Computed values

- gas-phase dissociative ionization e⁻ + AgCl(CNMe) → AgCl + CNMe⁺ + 2 e⁻, CNMe: methyl isocyanide: PBE0-D3(BJ)//ωB97X-D3(BJ) (remark: not checked against measurements) thermodynamic threshold energy at 0 K 12.89 eV
- monoclinic hafnium oxide, hafnium-site carbon (CHf), neutral, C relaxed off the site, like an interstitial beside a vacancy, 1e20 defects/cm³, averaged over directions: r2SCAN + T-matrix and Boltzmann transport (remark: this method missed its lab check; the host's anharmonic force constants fit less well than usual) relative decrease in lattice thermal conductivity κL at 300 K 28 %, 1/κ_defective − 1/κ_pristine at 300 K 29 m K/kW
- amorphous multicomponent oxide with In, Ga and Zn cations in a mole ratio of 4:2:3, H atom (neighbours Zn at 1.58 Å (which has 3 O), Ga at 1.76 Å (4 O); nearest O at 2.35 and 2.44 Å) at an O vacancy holding one H (charge -1; as H on metal; the missing O was bonded to 1 In, 1 Ga and 2 Zn; nearest metals Zn at 1.6 Å, In at 2.0 Å, In at 2.2 Å, Zn at 2.3 Å and Ga at 3.0 Å): HSE06 on r2SCAN geometries (remark: such values missed their lab check, which had only other elements; a learned potential made the glass; it may ionize in a larger cell; metals trap two of the electrons, and in HSE06 such forms are almost never as stable as charge +1) NQCC C_Q for ²H 0.091 MHz, EFG asymmetry parameter η 0.21
- wurtzite ZnO (P63mc), Na migration by the vacancy mechanism, path: the lowest for long-range travel within one plane, on Zn's site, paired with a vacancy of Zn, charge -3: DFT-PBEsol (remark: the pair may not be bound; not checked against measurements) migration barrier 1.12 eV
- clean In2O3(111) surface of the bixbyite phase, reaction In* + 3 HCl(g) + en(g) → In vacancy holding 3 H + InCl3(en)(g) (en = ethylenediamine) at a top In atom (originally bonded to 5 O), 1.78 nm² cell: HSE06-D3(BJ)//r2SCAN+rVV10 (remark: not checked against measurements; the last uptake includes an O atom's return to its site) overall reaction energy per atom removed -3.25 eV
- gas-phase reaction Cr(C2H4)(CO)5 → Cr(CO)5 + C2H4: a collision-limit estimate on CCSD(T)//PBE0-D3(BJ) (remark: not checked against measurements; the program warned about an electronic state) log10 k∞ (s⁻¹), upper bound, 200 °C 4.6, log10 k∞ (s⁻¹), upper bound, 300 °C 7.0, log10 k∞ (s⁻¹), upper bound, 400 °C 8.6
- the transition state of the gas-phase protolysis Ir(MeCp)(chd) + HI → Ir(chd)I + MeCpH, singlet path; MeCpH: 1-methylcyclopentadiene, chd: 1,3-cyclohexadiene: ωB97X-D3(BJ) distance between the Ir and C atoms of the bond being broken 2.21 Å, breaking-bond Ir-C MBO 1.82, distance between the H and I atoms of the bond being broken 2.52 Å, breaking-bond H-I MBO 0.19, length of the developing iridium–iodine bond 3.91 Å, Mayer bond order of the forming Ir-I bond 0.12
- low-density amorphous InGaZnO4 (4.75 g/cm³), O atom (bonded to 1 Ga and 2 Zn at 1.83 to 1.92 Å), defect-free, quenched sample 2: HSE06 on r2SCAN geometries (remark: such values missed their lab check; a learned potential made the glass) oxygen-17 quadrupolar coupling C_Q 5.10 MHz
- the gas-phase ion-pair formation e⁻ + B(tBu)Cl2 → BCl2⁻ + tBu⁺ + e⁻: PBE0-D3(BJ)//ωB97X-D3(BJ) (remark: not checked against measurements) thermodynamic threshold energy at 0 K 9.48 eV
- reaction MoCpCl* → MoCl* + (Cp)* on Mo(110): optB88-vdW//rev-vdW-DF2 (remark: the same calculation in rev-vdW-DF2 missed its lab check) forward activation barrier from the adsorbed reactant 0.40 eV
- F–I pair (neutral atoms, isolated), lowest electronic state found, relative to the separate atoms: scalar-relativistic ωB97M-V (remark: not checked against measurements) interaction potential at an internuclear distance of 1.8 Å -2.808 eV
- the aqueous conversion of [Fe(NH3)3(OH)(H2O)2]²⁺ (octahedral, sextet) to [Fe(NH3)3(OH)(H2O)]²⁺ (trigonal bipyramidal, sextet), balanced by liquid water: PBE0-D3(BJ)/SMD//B3LYP-D4 with no outer waters (remark: not checked against measurements) ΔG° at 25 °C 11.1 kJ mol⁻¹
- cyclo[CH2CH2CH2CH2CH2](ads) on TaSi2(10-12), Si-terminated: rev-vdW-DF2 (remark: this method missed its lab check on binding energies) adsorption free energy in the harmonic approximation at 200 °C and 10 Pa 0.70 eV, adsorption free energy in the harmonic approximation at 300 °C and 10 Pa 0.92 eV, adsorption free energy in the harmonic approximation at 400 °C and 10 Pa 1.14 eV
- gas-phase reaction Te(OSiMe3)2 → Te(OSiMe3) + OSiMe3: CCSD(T)//PBE0-D3(BJ) (remark: not checked against measurements) bond dissociation enthalpy at 298 K 301.4 kJ mol⁻¹
- amorphous In-Ga-Zn oxide (In:Ga:Zn = 1:3:2), In atom (neighbours O at 2.00, 2.05, 2.06 and 2.07 Å; nearest metal Zn at 2.79 Å; 4.63 Å from the defect) at an O vacancy (charge +1; the missing O was bonded to 2 In and 2 Zn; nearest metals In at 2.0 Å, Zn at 2.1 Å, Zn at 2.3 Å, In at 2.8 Å and Zn at 3.2 Å): DFT (r2SCAN) (remark: a learned potential made the glass; this form is never the stable one in HSE06) s contribution to the local spin moment in the PAW sphere 0.002 electrons, p contribution to the atom's net spin in its projector augmented-wave (PAW) sphere 0.001 electrons, spin-up minus spin-down d occupation in the atom's PAW sphere 0.000 electrons
- SrAu5 (P6/mmm, #191): DFT-PBEsol (remark: not checked against measurements) Sharvin conductance per unit area through the (0001) plane 0.691 ×10¹⁵ S/m², Sharvin conductance per unit area through the (10-10) plane 0.421 ×10¹⁵ S/m², Sharvin conductance per unit area through the (11-20) plane 0.435 ×10¹⁵ S/m², Sharvin conductance per unit area through the (10-11) plane 0.614 ×10¹⁵ S/m², ballistic conductance per area, mean over all planes 0.537 ×10¹⁵ S/m²